G₀W₀@r2SCAN + r2SCAN relaxation energies predicts that a carbon dopant on an aluminum site (C<sub>Al</sub>) in ordered AlSb<sub>0.125</sub>As<sub>0.875</sub> (F-43m, no. 216) (an ordered alloy, on the 16e site with 3 As + 1 Sb neighbours at a mean 2.49 Å) (remark: not converged with the cell's size; not checked against measurements) has a transition level above valence band (+1/0) of 1.37 eV.
LAK with a full core hole on r2SCAN geometries gives an O atom (neighbours Zn at 1.92 Å (which has 4 O), Zn at 1.94 Å (4 O), In at 2.02 Å (4 O)) in amorphous 1:3:6 indium-gallium-zinc oxide (defect-free, quenched sample 7, 1 eV broadening, energy scale calibrated to ZnO's measured peak) (remark: such values missed their lab check; a learned potential made the glass) an onset of the O K-edge absorption (where the cross-section reaches 0.25 Mb) of 531.35 eV, a centroid of the O K-edge absorption (over 528 to 548 eV) of 538.35 eV, a peak energy of the O K-edge absorption (1st of 3 peaks) of 533.3 eV, a peak energy of the O K-edge absorption (2nd of 3 peaks) of 535.3 eV and a peak energy of the O K-edge absorption (3rd of 3 peaks) of 543.1 eV.
DFT-r2SCAN predicts that an In atom (bonded to 6 O; 3.75 Å from the defect) at an O vacancy (charge 0; the missing O was bonded to 4 In; nearest metals In at 1.7 Å, In at 2.0 Å, In at 2.5 Å, In at 2.9 Å and Zn at 3.7 Å) in amorphous 10:1:1 indium-gallium-zinc oxide (remark: not checked against measurements; a learned potential made the glass; with the core hole its sign may differ) has an initial-state In 1s binding-energy shift (relative to its element's mean in the defect-free film) of -0.03 eV and an initial-state In 1s binding-energy shift (relative to the same atom without the defect) of 0.09 eV.
RPBE gives Mo<sub>2</sub>C (Pbcn, no. 60) (ζ-Fe2N-type structure, axes a < c < b, in tension along [010], other stresses relaxed) a true tensile stress (at 1% tensile strain) of 3.56 GPa, a true tensile stress (at 2.5% tensile strain) of 8.58 GPa, a true tensile stress (at 5% tensile strain) of 15.9 GPa, a true tensile stress (at 7.5% tensile strain) of 22.0 GPa and a true tensile stress (at 10% tensile strain) of 26.8 GPa.
DFT-r2SCAN predicts that a Zn atom (bonded to 4 O; 3.19 Å from the defect) at interstitial H (charge -1; as H on metal; nearest metals Zn at 1.6 Å, Zn at 1.7 Å, Zn at 2.7 Å, In at 2.9 Å and Zn at 3.2 Å) in amorphous ternary oxide containing indium and zinc in a mole ratio of 1 to 3 (remark: such values missed their lab check; a learned potential made the glass; usually not the lowest form at this charge; includes a lasting rearrangement of the glass) has a quadrupole coupling C_Q of ⁶⁷Zn of 17.1 MHz and a field-gradient asymmetry η of 0.28.
RPBE on rescaled rev-vdW-DF2 geometries predicts that Ti substituting for one Mo atom in the first layer of the Mo(111) surface (remark: the same calculation in rev-vdW-DF2 missed its lab check on pure metals) has a substitution energy (Ti taken from solid Ti, Mo returned to solid Mo) of -0.72 eV and a segregation energy (from the like site 5.2 Å deep, negative if this site is favored) of -0.20 eV.
DFT-r2SCAN gives Al replacing Mo at the coincidence interface between tetragonal MoSi<sub>2</sub> (110) and body-centred cubic Ta (110) (substituting on the most open Mo site, one solute atom per 1.06 nm², matched at 3:7 surface cells, rotated by 24.7°, Ta strained by 1.4% and -3.1%) (remark: not checked against measurements; an idealized interface, with no sites tried inside the Ta) a segregation energy from a substitutional site in bulk MoSi2 (negative if bound) of -1.70 eV.
ωB97M-V/SMD//B3LYP-D4 gives the TS3 structure for aqueous F⁻ cleavage of the Si-O bond of the SiO<sub>2</sub> cluster model SiF<sub>3</sub>-OSi(OH)<sub>3</sub> (1 further explicit water, etchant at 1 mol/L, associative path; at this point: Si-O breaks and H transfer) a Si-O Wiberg bond order (bond to the leaving group) of 0.35, an intrinsic atomic orbital charge on the central Si of 2.00 e and an intrinsic atomic orbital charge on the leaving O of -0.95 e.
r2SCAN-D4//ωB97X-D3(BJ) gives the gas-phase ligand exchange TiF4 + BBr3 → TiBrF3 + BBr2F (remark: not checked against measurements) a reaction enthalpy at 298 K of -43.1 kJ/mol.
PBEsol on r2SCAN geometries gives a palladium dopant on a carbon site (Pd<sub>C</sub>) in Ti<sub>3</sub>SiC<sub>2</sub> (P6<sub>3</sub>/mmc, no. 194) (remark: not checked against measurements) a solution energy (against bulk Pd and diamond) of 5.17 eV.
DFT-r2SCAN predicts that an extra Rh atom in amorphous GeSe (charge 0, mean over cells) (remark: not checked against measurements; a learned potential made the glass; charge or spin leaves the guest in some cells) has a barrier to migrate 10 Å from its lowest site of 2.01 eV.
optB86b-vdW on r2SCAN geometries predicts that vacancy-mediated migration of bismuth in NbC (Fm-3m, no. 225) (on C's site, paired with a vacancy of C) (remark: the same calculation in r2SCAN missed its lab check) has an activation energy of diffusion at a fixed vacancy concentration of 3.41 eV.
LDA on r2SCAN+rVV10 geometries gives a polar orthorhombic Hf<sub>0.5</sub>Zr<sub>0.5</sub>O<sub>2</sub>(001) thin film (space group Pca2_1) with silicon-terminated CoSi<sub>2</sub>(001) top and bottom electrodes shorted together (8 cation planes thick, ordered alloy, fluorite-type CoSi2 strained to fit the film, abrupt single-domain model, polarization counted from cubic fluorite, with 1/2 O removed and 1/2 N added for each outermost cation at its top interface, polarized away from the top interface) (remark: not checked against measurements; the electrode is strained by up to 5.1%) an out-of-plane electric field in the film (negative if it opposes the polarization) of 0.1 MV/cm.
HSE06 ΔSCF on r2SCAN+rVV10 geometries predicts that a surface Zr atom (bonded to 6 O and H; 1.4 Å below the adsorbate-free surface's top heavy atom; one of 3 alike) beside intact adsorbed Si2H6 on bare monoclinic ZrO2(-111) (coverage 0.75 per nm²) (remark: its lab check passed, but had no case like this; its calibration, in a metal, may not carry over; at best metastable, as a reacted form is lower; less sure, as electrons probably drifted into a level that the hole pulls down; less sure for a transition metal in a compound) has a core-level Zr 3d5/2 binding energy (from the vacuum level of the adsorbate-free surface, calibrated to one measured line) of 186.69 eV.
harmonic transition-state theory on RPBE//rev-vdW-DF2 gives the reaction SiH3N(CH3)2* → N(CH3)2* + SiH3* on Si-terminated NbSi2(10-12) precovered with 3.9 N(CH3)2 per nm² (1.53 nm² cell) (remark: the layer rearranges into a higher form than its reference, and a lower one may exist; the barrier may be far too high, as the top wasn't joined to the reactant; a lower path, on which other bonds change too, may exist; no saddle, as the path falls straight to the products; may be too fast, as any rise to the separated fragments isn't counted) a log10 of the reaction probability per collision from the gas (300 °C, if the layer doesn't block it) of -30.0.
PBE0-D3(BJ)//ωB97X-D3(BJ) gives the gas-phase dissociative ionization e⁻ + BMe2(dmae) → BMe(dmae) + CH3⁺ + 2 e⁻ (dmae: 2-dimethylaminoethoxo) (remark: not checked against measurements) a thermochemical threshold energy at 0 K of 13.93 eV.
harmonic transition-state theory on r2SCAN+rVV10//rev-vdW-DF2 predicts that dissociation of adsorbed CH into C* and H* on Ir(100) (remark: the same calculation in rev-vdW-DF2 missed its lab check on barriers) has a log10 of the forward rate constant in s⁻¹ (200 °C) of 3.3, a log10 of the forward rate constant in s⁻¹ (300 °C) of 5.0, a log10 of the forward rate constant in s⁻¹ (400 °C) of 6.3 and a log10 of the backward rate constant in s⁻¹ (300 °C, per site at unit coverages) of 4.1.
DFT-r2SCAN predicts that Mo at the coincidence interface of Rh(111) with N-terminated WC-type TaN(0001) (one solute atom per 1.00 nm², matched at 16:13 surface cells, rotated by 13.9°, TaN strained by 1.5% and 1.5%) (remark: this method missed its lab check; an idealized interface, with no sites tried inside the TaN; the host has moments that may be an artifact; the fracture surfaces are metastable) has a Rice-Wang change in the work of separation per solute atom (negative if embrittling) (solute on the TaN fracture surface) of 0.50 eV and a change in the work of separation per area (solute on the TaN fracture surface) of 0.08 J/m².
r2SCAN ΔSCF on r2SCAN+rVV10 geometries predicts that a surface Al atom (bonded to 8 Al, and to 2 O of the adsorbate; 0.2 Å above the adsorbate-free surface's top heavy atom) beside reacted dicobalt hexacarbonyl tert-butylacetylene (rearranged) on clean Al(111) surface (coverage 0.91 per nm²) (remark: its lab check passed, but had no case like this; other products may be lower) has a core-level Al 2p3/2 binding energy (from the Fermi level, calibrated to one measured line) of 73.66 eV, a core-level Al 2p3/2 binding-energy shift (relative to the substrate's own line) of 1.01 eV, an initial-state part of the Al 2p3/2 shift (relative to the substrate's own line) of 0.85 eV and a final-state (screening) part of the Al 2p3/2 shift (relative to the substrate's own line) of 0.16 eV.
DD-PBE0 on HSE06 geometries gives a beryllium–beryllium defect pair (Be<sub>B</sub>–Be<sub>B</sub>) in hexagonal BN (at the measured lattice, charge 0, spin 1, about C1 symmetry) a net spin on all the B atoms of -0.02 electrons, a net spin on all the Be atoms of 0.02 electrons and a net spin on all the N atoms of 1.99 electrons.
RPBE//rev-vdW-DF2 predicts that AlH(CH<sub>3</sub>)<sub>2</sub>Cl* + NiCl* -> AlH(CH<sub>3</sub>)Cl* + Ni(CH<sub>3</sub>)Cl* on Al-terminated NiAl (100) (remark: a bond is so stretched that an adsorbate may be little more than its pieces) has an activation barrier from the separately adsorbed reactants of 0.66 eV.
ωB97M-V//ωB97X-D3(BJ) gives gas-phase decomplexation of tetrahydrofuran from W(CO)<sub>4</sub>(thf) (thf: tetrahydrofuran) (remark: not checked against measurements) a bond dissociation energy at 0 K of 1.55 eV.
r2SCAN with a full core hole predicts that an O atom (neighbours Ga at 1.84 Å (which has 4 O), Ga at 1.97 Å (5 O), Zn at 2.03 Å (5 O), In at 2.64 Å (5 O); 2.25 Å from the defect) at an O vacancy (charge +2; the missing O was bonded to 1 In and 2 Ga; nearest metals Ga at 2.0 Å, In at 2.6 Å, Zn at 2.8 Å, Ga at 2.8 Å and Ga at 3.2 Å) in low-density amorphous InGaZnO<sub>4</sub> (5.24 g/cm³) (remark: such values missed their lab check; a learned potential made the glass; includes a lasting rearrangement of the glass) has a shift of the onset of the O K-edge absorption (relative to the same atom without the defect) of -0.18 eV and a shift of the centroid of the O K-edge absorption (relative to the same atom without the defect) of -0.16 eV.
DFT-HSE06 gives an oxygen dopant on an antimony site (O<sub>Sb</sub>) in GaSb-I (net spin 1 μB at charge 0 and 0 μB at charge -1, in a metastable form at charge -1) (remark: one charge is never the lowest (negative U); such barriers missed their lab check, and real ones can be far lower) a classical capture barrier from the configuration-coordinate curves (electron capture at charge 0) of 0.00 eV, a Marcus capture barrier (electron capture at charge 0) of 0.00 eV and a Marcus capture barrier (hole capture at charge -1) of 0.04 eV.
B2GP-PLYP-D3(BJ)//ωB97X-D3(BJ) predicts that the gas-phase dissociative electron attachment e⁻ + BMe2Ph → BMePh + CH3⁻ (remark: not checked against measurements) has a thermochemical threshold energy at 0 K of 4.38 eV.
RPBE predicts that diffusion of Mn along the (11-22)[1-100] symmetric tilt GB in hcp Ru (remark: the same calculation in r2SCAN missed its lab check) has an energy of the substitutional Mn above the most stable state of Mn there of 0.00 eV, an energy of the pair of substitutional Mn and a vacancy on Ru sites above the most stable state of Mn there of 2.11 eV and an energy of the Mn interstitial or interstitialcy above the most stable state of Mn there of 2.52 eV.
r2SCAN+rVV10 predicts that a gain peak (mostly the O-H stretch of hydrogen-bonded OH bonded to Si; the lower in wavenumber of 2 such) in the infrared difference spectrum (after less before, reacting groups only, field normal to the surface, 20 cm-1 line width) of the step O-H* + Hf(NMe2)4 → O-Hf(NMe2)3* + HNMe2 on OH-terminated 4H-SiC(0001) (one OH per surface Si atom) (1.0 nm² cell) (remark: an idealized termination; the product may have lower forms) has a harmonic wavenumber of 2372 cm-1.
DFT-r2SCAN predicts that an In atom (neighbours O at 2.02, 2.05, 2.06 and 2.10 Å; nearest metal In at 3.20 Å; 2.22 Å from the defect) at an O vacancy (charge +2; the missing O was bonded to 3 In; nearest metals In at 2.2 Å, In at 2.4 Å, In at 2.6 Å, In at 3.0 Å and In at 3.4 Å) in amorphous In<sub>2</sub>O<sub>3</sub> (remark: such values missed their lab check, which had only other elements; a learned potential made the glass) has a quadrupole coupling C_Q of ¹¹⁵In of -206 MHz and a field-gradient asymmetry η of 0.78.
DFT-r2SCAN gives Hf interstitial in a-TiN (relaxed from the largest voids, mean over sites) (remark: this method missed its lab check; a learned potential made the glass; single hops understate the barrier to diffusion) a barrier of the easiest single hop of 1.76 eV.
rev-vdW-DF2 predicts that the reaction Al(N(CH3)2)(Me-amd)* → Al(Me-amd)* + N(CH3)2* on Al-terminated Ni2Al3(10-11) (Me-amd: N,N'-dimethylacetamidinate) (remark: this method missed its lab check) has an activation barrier from the adsorbed reactant of 0.63 eV.
r2SCAN on r2SCAN+rVV10 geometries predicts that a surface Cu atom (bonded to H and 9 Cu, and to Si of the adsorbate; 0.1 Å above the adsorbate-free surface's top heavy atom) beside reacted SiH2Br2 (split into BrH2Si (on Cu) and Br (on Cu)) on clean Cu(111) surface (coverage 1.14 per nm²) (remark: other products may be lower) has a Bader charge of Cu (ground state) of 0.05 e and a Bader charge of Cu (with the core hole, counting its charge) of 0.56 e.
transition-state theory with Eckart tunneling on PW6B95-D3(BJ)//ωB97X-D3(BJ) predicts that the gas-phase abstraction Rh(C2H4)2(acac) + F → Rh(CH3C(O)CHC(CH2)O)(C2H4)2 + HF (acac: acetylacetonate) (remark: not checked against measurements; in ωB97M-V at 300 °C it's limited by collisions, so only an upper bound; overstated, as the saddle lies below the reactants) has a log10 of the rate constant in cm³ molecule⁻¹ s⁻¹ (100 °C, high-pressure limit) of -9.3, a log10 of the rate constant in cm³ molecule⁻¹ s⁻¹ (200 °C, high-pressure limit) of -9.2, a log10 of the rate constant in cm³ molecule⁻¹ s⁻¹ (300 °C, high-pressure limit) of -9.2 and a log10 of the rate constant in cm³ molecule⁻¹ s⁻¹ (400 °C, high-pressure limit) of -9.2.